Simulation summary

| formula | case | theory | remark | result |
|---|---|---|---|---|
| free-standing Hf₀.₅Zr₀.₅O₂ slab (parent phase: antipolar orthorhombic Pbca, orientation: (001), cation layers: 6) | indexing cell 10.0 × 5.2 × 5.1 Å, Hf–Zr alternating-plane order, bare faces, 2 Y-for-Hf and 1 O vacancy per 53 Å² cell, dopants in the second cation layer from the surface | r2SCAN on r2SCAN+rVV10 geometries | not checked against measurements; includes a lasting rearrangement of the host | E_sol (from bixbyite Y₂O₃, releasing m-HfO₂) -0.214 eV per Y; dopant-induced shift in the vacuum-level step ΔE_vac (dopant side minus far side) 1.12 eV |
| slab model of the tetragonal ZrO₂ (101) surface (P42/nmc, free-standing, 6 cation layers) | (hkl) on the 3.6 × 3.6 × 5.2 Å cell, 2 H₂O taken up per face, 2 Y replacing Zr plus 1 O vacancy per 45 Å² in-plane cell, dopants in the mid-film layers | r2SCAN+rVV10 | not checked against measurements | E_sol (from bixbyite Y₂O₃, releasing m-ZrO₂) -0.006 eV per Y |